- monoclinic Bi₂FeCrO₆ (space group Pc): r²SCAN+U theoretical density 8.52 g/cm^3, E_compound − E_competing phases 21 meV/atom
- trigonal Ag₂PtRh₆Ir₃Sb₉Te₁₅ (space group P3): r²SCAN+rVV10 theoretical density 9.22 g/cm^3, atomisation energy per atom 4.12 eV atom⁻¹, density of states at the Fermi energy 0.158 per eV per atom
- rhombohedral B₃O₃F₃ (space group R-3c): r²SCAN+rVV10 theoretical density 2.06 g/cm^3, E_compound − E_competing phases 66 meV/atom, atomisation energy per atom 6.03 eV atom⁻¹
- Si2OS3 (space group P-4n2): r2SCAN theoretical density 2.07 g/cm^3, E_compound − E_competing phases 39 meV/atom, atomisation energy per atom 4.79 eV atom⁻¹
- KNiO2 (space group P212121): r²SCAN+U theoretical density 3.64 g/cm^3
- monoclinic ScSbO₄ (space group P2₁/c): r2SCAN theoretical density 5.40 g/cm^3, E_compound − E_competing phases -85 meV/atom, atomisation energy per atom 5.55 eV atom⁻¹
- monoclinic Zn₄NiS₅ (space group C2): r2SCAN theoretical density 4.15 g/cm^3, E_compound − E_competing phases 46 meV/atom, atomisation energy per atom 3.37 eV atom⁻¹
- hexagonal Na₄Zn₃V₃O₁₂Cl (space group P6₃): r2SCAN theoretical density 2.51 g/cm^3, E_compound − E_competing phases 18 meV/atom, atomisation energy per atom 4.75 eV atom⁻¹
- orthorhombic Pd₅Cu₂Ga (space group Pbam): r2SCAN theoretical density 10.84 g/cm^3, E_compound − E_competing phases 5 meV/atom, atomisation energy per atom 4.21 eV atom⁻¹, density of states at the Fermi energy 0.25 per eV per atom
- monoclinic FeSbO₄ (space group P2₁/c): r²SCAN+U theoretical density 6.01 g/cm^3, E_compound − E_competing phases -81 meV/atom [expt.: FeSbO4 (rutile, P42/mnm): density = 6 g/cm³ (powder)]
- trigonal Lu₅YN₄ (space group P-3m1): r2SCAN theoretical density 10.15 g/cm^3, E_compound − E_competing phases 48 meV/atom, atomisation energy per atom 6.10 eV atom⁻¹, density of states at the Fermi energy 0.29 per eV per atom
- cubic Mg₆Hf₂N₆ClF (space group Fm-3m): r2SCAN theoretical density 5.94 g/cm^3, E_compound − E_competing phases 136 meV/atom, atomisation energy per atom 4.94 eV atom⁻¹
- NiWSe2Cl2 (space group P3m1): r²SCAN+rVV10 theoretical density 6.46 g/cm^3, E_compound − E_competing phases 14 meV/atom, atomisation energy per atom 4.41 eV atom⁻¹
- Sc4Ru3In (space group P4/mmm): r2SCAN theoretical density 6.96 g/cm^3, E_compound − E_competing phases -3 meV/atom, atomisation energy per atom 5.30 eV atom⁻¹, density of states at the Fermi energy 0.50 per eV per atom
- orthorhombic ordered In₀.₂₅Ga₀.₇₅ (space group Cmcm): r²SCAN+rVV10 theoretical density 6.72 g/cm^3, E_compound − E_competing phases 70 meV/atom, atomisation energy per atom 2.87 eV atom⁻¹, density of states at the Fermi energy 0.33 per eV per atom
- tetragonal Al₁₇P₆ (space group P-4m2): r2SCAN theoretical density 2.46 g/cm^3, E_compound − E_competing phases 79 meV/atom, atomisation energy per atom 3.85 eV atom⁻¹, density of states at the Fermi energy 0.23 per eV per atom
- rhombohedral BaCaMgTe₃ (space group R3m): r2SCAN theoretical density 4.35 g/cm^3, E_compound − E_competing phases 108 meV/atom, atomisation energy per atom 3.70 eV atom⁻¹
- hexagonal PbTe (space group P6₃/mmc): r2SCAN theoretical density 7.93 g/cm^3, E_compound − E_competing phases 13 meV/atom, atomisation energy per atom 3.04 eV atom⁻¹ [expt.: PbTe (Fm-3m): cohesive energy = 465 kJ/mol (heats of formation); PbTe (altaite, Fm-3m): density = 8.16 g/cm³ (293 K)]
- LiTbMgWN4 (space group Pc): r2SCAN theoretical density 6.40 g/cm^3, E_compound − E_competing phases 24 meV/atom
- monoclinic BaSeF (space group C2/m): r²SCANh theoretical density 5.15 g/cm^3, E_compound − E_competing phases 99 meV/atom
- tetragonal TlSe (space group I4/mcm): r²SCAN+rVV10 theoretical density 8.32 g/cm^3, E_compound − E_competing phases -26 meV/atom, atomisation energy per atom 2.90 eV atom⁻¹ [expt.: density = 8.2 g/cm³ (tetragonal)]
- Nb6PtPb (space group Pm-3): r2SCAN theoretical density 10.96 g/cm^3, E_compound − E_competing phases 90 meV/atom, atomisation energy per atom 6.05 eV atom⁻¹, density of states at the Fermi energy 1.49 per eV per atom
- orthorhombic AtI (space group Cmc2₁): r²SCAN+D4 theoretical density 5.61 g/cm^3, E_compound − E_competing phases 107 meV/atom
- cubic Hf₄CN₃ (space group Pm-3m): r2SCAN theoretical density 13.50 g/cm^3, E_compound − E_competing phases 13 meV/atom, atomisation energy per atom 7.66 eV atom⁻¹, density of states at the Fermi energy 0.26 per eV per atom